(010)-oriented Ti3Ir2NiIn2Al surface in Amm2, 12.6 Å thick film by DFT (r2SCAN) → E_vac − E_F 4.39 eV
FeCoGaSi in F-43m, (110) surface, 3.9 Å film by hybrid DFT (HSE06) (remark: doubtful: the cells may be in different spin or electronic states, so their differences needn't come from the stated change) → E_vac − E_F 4.32 eV